DFT results

With DFT-HSE06, we obtain for near-interfacial V_O defect with one H atom added, a-SiO₂ on a-InGaZnO₄, model #2 (in the amorphous SiO₂, 1.7 Å away from interface 1) (remark: one site in one model; includes a wider rearrangement of the stack; its depth differs with its charge; not checked against measurements) a H binding energy relative to interstitial H 5.0 Å into a-SiO₂, positive if bound, EF at the CBM of a-InGaZnO₄ of 1.07 eV.